First-principles data

When MgYB4 [Pbam] is calculated with r2SCAN, the field gradient Vzz (Y) is -1.35 ×10²¹ V/m², the field gradient's asymmetry (Y) is 0.54, the field gradient Vzz (Mg) is -0.35 ×10²¹ V/m², the field gradient's asymmetry (Mg) is 0.33, the quadrupole coupling size (Mg) is 1.68 MHz and the highest NQR line (Mg) is 0.493 MHz.
When CaLa5Ag4 [P4/mmm] is calculated with r2SCAN, the field gradient Vzz (Ca) is 0.09 ×10²¹ V/m², the field gradient's asymmetry (Ca) is 0.59, the quadrupole coupling size (Ca) is 0.090 MHz and the highest NQR line (Ca) is 0.019 MHz.
We ran r2SCAN on Al3NiY3Si2 [P-62m] and found that its field gradient Vzz (Al) is -1.53 ×10²¹ V/m², its field gradient's asymmetry (Al) is 0.16, its quadrupole coupling size (Al) is 5.42 MHz, its highest NQR line (Al) is 1.62 MHz, its field gradient Vzz (Si) is -3.85 ×10²¹ V/m² and its field gradient's asymmetry (Si) is 0.00.
We ran r2SCAN on Ni7Mg2Ca3 [R-3m] and found that its field gradient Vzz (Mg) is -2.23 ×10²¹ V/m², its field gradient's asymmetry (Mg) is 0.00, its quadrupole coupling size (Mg) is 10.7 MHz and its highest NQR line (Mg) is 3.22 MHz.